vdW-DF3-opt2 predicts that neutral H<sub>i</sub> in Hf<sub>8</sub>Ga<sub>2</sub>C<sub>3</sub>N<sub>3</sub> (P-3m1) (48-atom simulation cell, with respect to the elemental phases) (remark: doubtful: it includes the strain energy of another functional's geometry) has an E<sub>f</sub> of -0.06 eV.
r2SCAN gives neutral v<sub>C</sub> in monoclinic BaCO<sub>3</sub> (40-atom simulation cell, with respect to the elemental phases) an E<sub>f</sub> of 6.89 eV.
r2SCAN predicts that neutral Hf<sub>Pb</sub> in Tl<sub>2</sub>PbHfS<sub>4</sub> (C2/c) (32-atom simulation cell, with respect to the elemental phases) has an E<sub>f</sub> of -0.37 eV.
r2SCAN gives a neutral Sn vacancy in Zr4AuSnC2 (P-6m2) (32-atom cell, from the pure elements) an E<sub>f</sub> of 2.64 eV.
optB88-vdW predicts that neutral Si<sub>C</sub> in Sc<sub>3</sub>SiC (Pm-3m) (35-atom simulation cell, with respect to the elemental phases) (remark: doubtful: it includes the strain energy of another functional's geometry) has an E<sub>f</sub> of 4.13 eV.
PBEsol gives neutral Co<sub>Fe</sub> in Fe<sub>2</sub>Co<sub>3</sub> (I4/mmm) (Fe-rich environment, 25 atoms per supercell) an E<sub>f</sub> of 0.32 eV.
r2SCAN predicts that a neutral O vacancy (next to 1 V) in Y2VAsO8 (I-4m2) (36-atom cell, from the pure elements) has an E<sub>f</sub> of 5.78 eV.
PBEsol gives neutral v<sub>O</sub> (site 5 of 8) in Cd<sub>3</sub>Ga<sub>2</sub>GeO<sub>8</sub> (Cm) (28-atom simulation cell, with respect to the elemental phases) an E<sub>f</sub> of 2.82 eV.
HSE06 predicts that a neutral Ni-on-Ir antisite in YScIrNi (F-43m) (32-atom cell, from the pure elements) (remark: doubtful: it includes the strain energy of another functional's geometry) has an E<sub>f</sub> of 1.47 eV.
r2SCAN predicts that neutral v<sub>P</sub> (site 1 of 3) in ordered GaP<sub>0.625</sub>Sb<sub>0.375</sub> (R3) (32-atom simulation cell, with respect to the elemental phases) has an E<sub>f</sub> of 1.64 eV.
r2SCAN gives neutral Zn<sub>i</sub> in CdZn<sub>2</sub>STe<sub>2</sub> (I-4m2) (30-atom simulation cell, with respect to the elemental phases) an E<sub>f</sub> of 1.73 eV.
r2SCAN predicts that neutral Co<sub>Ni</sub> (next to 4 Co and 8 Fe) in Fe<sub>6</sub>Co<sub>3</sub>PtNi<sub>2</sub> (Imm2) (36-atom simulation cell, with respect to the elemental phases) (remark: doubtful: it includes the strain energy of another functional's geometry) has an E<sub>f</sub> of 0.22 eV.
r2SCAN predicts that neutral Ni<sub>Nb</sub> (site 2 of 2) in Nb<sub>3</sub>Ni<sub>5</sub>Sb<sub>5</sub> (C2) (26-atom simulation cell, with respect to the elemental phases) has an E<sub>f</sub> of 2.56 eV.
r2SCAN+SOC predicts that neutral Y<sub>Au</sub> (next to 4 Al, 5 Au and 1 Y) in YAu<sub>8</sub>Al<sub>4</sub> (P-1) (26-atom simulation cell, with respect to the elemental phases) (remark: doubtful: it includes the strain energy of another functional's geometry) has an E<sub>f</sub> of -1.69 eV.
vdW-DF-C09 predicts that neutral Zr<sub>Pd</sub> in ZrPd<sub>2</sub> (I4/mmm) (Zr-rich environment, 27 atoms per supercell) (remark: doubtful: it includes the strain energy of another functional's geometry) has an E<sub>f</sub> of 0.23 eV.
SevenNet-0 (machine-learned potential) gives neutral Mg<sub>Cu</sub> (14-fold site) in Mg<sub>5</sub>RhCu<sub>4</sub> (P4/mmm) (40-atom simulation cell, with respect to the elemental phases) an E<sub>f</sub> of 0.37 eV.
r2SCAN+D3(BJ) predicts that neutral v<sub>S</sub> (site 2 of 3) in NbWS<sub>3</sub>Te (Pm) (36-atom simulation cell, with respect to the elemental phases) has an E<sub>f</sub> of 3.30 eV.
PET-OMat-S+D3(BJ) (machine-learned potential) gives neutral Xe<sub>i</sub> in α-Bi<sub>2</sub>SeO<sub>5</sub> (32-atom simulation cell, with respect to the elemental phases) an E<sub>f</sub> of 3.43 eV.
AM05 predicts that neutral v<sub>Rh</sub> (5-fold site) in CaRh<sub>2</sub>Ge<sub>2</sub> (P4/nmm) (30-atom simulation cell, with respect to the elemental phases) (remark: doubtful: it includes the strain energy of another functional's geometry) has an E<sub>f</sub> of 1.37 eV.
PBEsol predicts that neutral v<sub>Sr</sub> (next to 4 F and 5 O) in Sr<sub>2</sub>FeO<sub>3</sub>F (I4mm) (28-atom simulation cell, with respect to the elemental phases) has an E<sub>f</sub> of 5.42 eV.
LDA predicts that neutral v<sub>Ga</sub> (4-fold site) in BaPtGa<sub>3</sub> (I4mm) (25-atom simulation cell, with respect to the elemental phases) (remark: doubtful: it includes the strain energy of another functional's geometry) has an E<sub>f</sub> of 1.64 eV.
HSE06 predicts that neutral v<sub>Cl</sub> (site 2 of 2) in Fr<sub>2</sub>AsCl<sub>5</sub> (I4mm) (32-atom simulation cell, with respect to the elemental phases) (remark: doubtful: it includes the strain energy of another functional's geometry) has an E<sub>f</sub> of 2.37 eV.
PET-OMat-S (machine-learned potential) gives neutral Te<sub>Sb</sub> (next to 2 Se and 4 Te) in a sheet of Sb<sub>2</sub>SeTe<sub>2</sub> (20-atom simulation cell, with respect to the elemental phases) an E<sub>f</sub> of 0.89 eV.
HSE06+D3(BJ) predicts that neutral Sr<sub>Bi</sub> in Sr<sub>3</sub>Bi<sub>2</sub>Se<sub>6</sub> (R-3m) (33-atom simulation cell, with respect to the elemental phases) (remark: doubtful: it includes the strain energy of another functional's geometry) has an E<sub>f</sub> of -2.77 eV.